Task: estimate the r2SCAN+U result for CoP2O7 in P2_1.
Answer: shear modulus 52.3 GPa, Young's modulus 129 GPa, Poisson ratio 0.24, density 3.36 g/cm³ and hydrostatic bulk modulus 76.1 GPa

Task: estimate the r2SCAN result for SrPtSbO6 in P312.
Answer: shear modulus 36.5 GPa, Young's modulus 98.0 GPa and universal anisotropy index 1.9

Task: estimate the r2SCAN result for YCo3GeB in P6/mmm.
Answer: shear modulus 110 GPa, Young's modulus 276 GPa and universal anisotropy index 0.08

Q: What does r2SCAN give for HfFeNi4 in F-43m?
A: The shear modulus is 75.4 GPa, the Young's modulus is 201 GPa and the universal anisotropy index is 0.10.

Task: estimate the r2SCAN result for TiNb3 in Fm-3m.
Answer: shear modulus 20.5 GPa, Young's modulus 58.9 GPa and universal anisotropy index 1.6
As measured, Ti0.25Nb0.75 (alloy, Im-3m) has a Young's modulus of 104 GPa (298 K, dynamic impact).

Task: estimate the r2SCAN result for ScHf2Zn in I4/mmm.
Answer: shear modulus 60.5 GPa, Young's modulus 149 GPa, Poisson ratio 0.23, hydrostatic bulk modulus 93.4 GPa and universal anisotropy index 0.81

Task: estimate the r2SCAN result for ordered LaPd2Sn1.5Si0.5 in P-4m2.
Answer: shear modulus 17.2 GPa, Young's modulus 48.9 GPa and universal anisotropy index 2.2

Task: estimate the r2SCAN result for Sr2Pd4AuSn3 in P-4m2.
Answer: shear modulus 11.4 GPa

Task: estimate the r2SCAN result for Ag4ZnPd3O8 in C2/m.
Answer: shear modulus 28.1 GPa, Young's modulus 78.9 GPa and universal anisotropy index 4.4

Q: What does r2SCAN give for SrNiN in P4_2/mmc?
A: The shear modulus is 48.9 GPa, the Young's modulus is 126 GPa, the Poisson ratio is 0.29, the density is 5.34 g/cm³, the hydrostatic bulk modulus is 100 GPa and the universal anisotropy index is 1.1.

Task: estimate the r2SCAN result for Ba8IrAgAu2 in P2/m.
Answer: shear modulus 7.7 GPa, Young's modulus 20.2 GPa and universal anisotropy index 0.84

Q: What does r2SCAN+rVV10 give for Ca6PtSb2 in P-62m?
A: The shear modulus is 21.5 GPa, the Young's modulus is 55.3 GPa, the Poisson ratio is 0.29, the hydrostatic bulk modulus is 43.5 GPa and the universal anisotropy index is 0.01.